First-principles data

hexagonal La2O3 (P-3m1), O–O complex (O_i–O_i), charge -1, spin 1/2, about C1 symmetry, nucleus: La with 7 O at 2.34 to 2.75 Å, 4.83 Å from the atom with the most spin by PBEsol on HSE06 geometries (remark: this charge is never the stable one) → net spin on the atom (in its Voronoi cell) 0.009 electrons
hafnon (HfSiO4), P–Al complex (P_Si–Al_Si), charge +1, spin 1/2, about Cs symmetry, nucleus: Hf with 8 O at 2.06 to 2.29 Å, 2.2 Å from the atom with the most spin by r2SCAN on HSE06 geometries → net spin on the atom (in its Voronoi cell) -0.010 electrons
wurtzite AlN (P6_3mc), vacancy–Sc complex (v_N–Sc_Al), charge +2, spin 1/2, about Cs symmetry, nucleus: Sc with 3 N at 2.01 to 2.06 Å, part of the defect and with the most spin by PBEsol on HSE06 geometries → net spin on the atom (in its Voronoi cell) 0.236 electrons
monoclinic HfO2 (P21/c), S on O's site next to interstitial Cu, charge +2, spin 1/2, on the O site with 3 Hf at a mean 2.08 Å, about C1 symmetry, nucleus: Hf with 7 O at 2.04 to 2.20 Å, 3.0 Å from the atom with the most spin by DD-PBE0 on HSE06 geometries → net spin on the atom (in its Voronoi cell) -0.002 electrons
diamond cubic Si (Fd-3m), Se on Si's site next to interstitial Cl, charge 0, spin 1/2, about Cs symmetry, nucleus: Si with 3 Si at 2.33 to 2.36 Å and 1 Se at 2.46 Å, with the most spin, mean of 2 alike by PBEsol on HSE06 geometries (remark: probably depends on the cell's size; sensitive to the k-mesh) → net spin on the atom (in its Voronoi cell) 0.046 electrons
beta-Ga2O3 (C2/m), Hf on Ga's site next to interstitial O, charge 0, spin 1/2, on the Ga site with 6 O at a mean 2.00 Å, about C1 symmetry, nucleus: Hf with 7 O at 2.04 to 2.22 Å, part of the defect, 2.08 Å from the atom with the most spin by r2SCAN on HSE06 geometries (remark: this charge is never the stable one) → net spin on the atom (in its Voronoi cell) -0.011 electrons
4H-SiC (P6_3mc), Si–Mg complex (Si_C–Mg_Si), 4H polytype, charge +3, spin 1/2, on the quasi-cubic site of C and the quasi-cubic site of Si, about Cs symmetry, nucleus: Si with 3 C at 1.86 to 1.89 Å, 3.25 Å from the atom with the most spin by PBEsol on HSE06 geometries → net spin on the atom (in its Voronoi cell) 0.008 electrons
zinc-blende SiGe (F-43m), Ni on Si's site, an ordered alloy, charge -2, spin 1, about C3v symmetry, nucleus: Si with 4 Ge at 2.37 to 2.41 Å, 3.84 Å from the atom with the most spin, mean of 3 alike by DD-PBE0 on HSE06 geometries → net spin on the atom (in its Voronoi cell) 0.018 electrons
wurtzite GaN (P6_3mc), H–Ca complex (H_i–Ca_Ga), charge +1, spin 1/2, about C1 symmetry, nucleus: Ga with 4 N at 1.93 to 1.95 Å, 4.69 Å from the atom with the most spin by PBEsol on HSE06 geometries → net spin on the atom (in its Voronoi cell) 0.003 electrons
ordered Hf0.5Zr0.5O2 (Pc), N–N complex (N_O–N_O), polar orthorhombic phase, Hf and Zr in alternate (001) planes, charge -1, spin 1/2, on the O site with 2 Hf and 1 Zr at a mean 2.11 Å and the O site with 2 Hf and 2 Zr at a mean 2.19 Å, about C1 symmetry, nucleus: Hf with 1 N at 2.10 Å and 6 O at 2.11 to 2.25 Å, 2.1 Å from the atom with the most spin by DD-PBE0 on HSE06 geometries (remark: this charge is never the stable one) → net spin on the atom (in its Voronoi cell) 0.000 electrons
Ge-I, S–B complex (S_Ge–B_Ge), at the measured lattice, charge 0, spin 1/2, about Cs symmetry, nucleus: Ge with 3 Ge at 2.42 to 2.43 Å, with the most spin by DD-PBE0 on HSE06 geometries → net spin on the atom (in its Voronoi cell) 0.404 electrons
α-Al2O3, Cu–Ga complex (Cu_i–Ga_Al), charge 0, spin 1/2, about C3 symmetry, nucleus: Al with 6 O at 1.84 to 1.99 Å, 3.35 Å from the atom with the most spin, mean of 3 alike by HSE06 (remark: this charge is never the stable one) → net spin on the atom (in its Voronoi cell) 0.001 electrons
zinc-blende GaP (F-43m), Si–O complex (Si_Ga–O_P), charge +1, spin 1/2, about Cs symmetry, nucleus: Ga with 4 P at 2.36 to 2.37 Å, 3.78 Å from the atom with the most spin, mean of 2 alike by PBEsol on HSE06 geometries (remark: this charge is never the stable one) → net spin on the atom (in its Voronoi cell) 0.016 electrons
Si2N2O (Cmc21), Ni on Si's site, charge -2, spin 1, about C1 symmetry, nucleus: N with 2 Si at 1.64 to 1.65 Å and 1 Ni at 1.93 Å, 1.93 Å from the atom with the most spin by r2SCAN on HSE06 geometries → net spin on the atom (in its Voronoi cell) 0.052 electrons
bixbyite In2O3 (Ia-3), F–Mo complex (F_i–Mo_In), charge +1, spin 1/2, on the In site with 6 O at a mean 2.19 Å, about C1 symmetry, nucleus: F with 1 Mo at 2.07 Å, 2 In at 2.21 to 2.37 Å and 2 O at 2.30 to 2.36 Å, part of the defect, 2.07 Å from the atom with the most spin by PBEsol on HSE06 geometries → net spin on the atom (in its Voronoi cell) 0.020 electrons
monoclinic ZrO2, substitutional Y impurity at the Zr site (Y_Zr), charge +1, spin 1, about C1 symmetry, nucleus: Zr with 7 O at 2.09 to 2.17 Å, 2.17 Å from the atom with the most spin by r2SCAN on HSE06 geometries (remark: a lower, rearranged state exists) → net spin on the atom (in its Voronoi cell) -0.032 electrons
low quartz (SiO2), Zr–S complex (Zr_Si–S_O), charge +3, spin 1/2, about C1 symmetry, nucleus: Si with 3 O at 1.59 Å and 1 S at 2.34 Å, 2.34 Å from the atom with the most spin by DD-PBE0 on HSE06 geometries → net spin on the atom (in its Voronoi cell) -0.002 electrons
rutile TiO2, substitutional Os impurity at the Ti site (Os_Ti), charge +1, spin 3/2, about D2h symmetry, nucleus: Os with 6 O at 1.94 to 1.96 Å, part of the defect and with the most spin by r2SCAN on HSE06 geometries → net spin on the atom (in its Voronoi cell) 1.892 electrons
rutile SnO2 (P42/mnm), Mn on Sn's site, charge -1, spin 2, about C2h symmetry, nucleus: Sn with 6 O at 2.01 to 2.09 Å, 3.16 Å from the atom with the most spin, mean of 2 alike by PBEsol on HSE06 geometries → net spin on the atom (in its Voronoi cell) 0.007 electrons
rutile GeO2 (P42/mnm), Tc on Ge's site, charge +2, spin 1/2, about D2h symmetry, nucleus: Tc with 6 O at 1.88 Å, part of the defect and with the most spin by HSE06 → net spin on the atom (in its Voronoi cell) 0.846 electrons, net s spin on the atom (in its PAW sphere) 0.006 electrons, net p spin on the atom (in its PAW sphere) 0.004 electrons, net d spin on the atom (in its PAW sphere) 0.829 electrons, net f spin on the atom (in its PAW sphere) 0.002 electrons
zinc-blende InP (F-43m), substitutional Au impurity at the In site (Au_In), charge +1, spin 3/2, about Td symmetry, nucleus: In with 4 P at 2.56 to 2.57 Å, 8.33 Å from the atom with the most spin, mean of 12 alike by PBEsol on HSE06 geometries (remark: the ground state is unsure; a mean over unlike nuclei or directions; not a gapped ground state in this method) → net spin on the atom (in its Voronoi cell) 0.004 electrons
cubic diamond (C), Ge–vacancy pair (v_C–Ge_C), charge +1, spin 1/2, about C2h symmetry, nucleus: Ge with 6 C at 2.02 to 2.04 Å, part of the defect, 2.02 Å from the atom with the most spin by r2SCAN on HSE06 geometries → net spin on the atom (in its Voronoi cell) -0.013 electrons
β-Si3N4 (P6_3/m), Si–Hf complex (Si_N–Hf_Si), charge 0, spin 1/2, on the N site with 3 Si at a mean 1.74 Å, about C1 symmetry, nucleus: Hf with 4 N at 2.02 to 2.83 Å, part of the defect, 2.68 Å from the atom with the most spin by HSE06 → net spin on the atom (in its Voronoi cell) 0.203 electrons, net s spin on the atom (in its PAW sphere) 0.001 electrons, net p spin on the atom (in its PAW sphere) 0.008 electrons, net d spin on the atom (in its PAW sphere) 0.141 electrons
rock-salt MgO, substitutional S impurity at the O site (S_O), charge +3, spin 1/2, about C1 symmetry, nucleus: O with 6 Mg at 2.08 to 2.17 Å, 3.35 Å from the atom with the most spin by r2SCAN on HSE06 geometries (remark: this charge is never the stable one) → net spin on the atom (in its Voronoi cell) 0.020 electrons